Task: estimate the r²SCAN result for NiGa5 (I4/mcm).
Answer: bulk modulus 91 GPa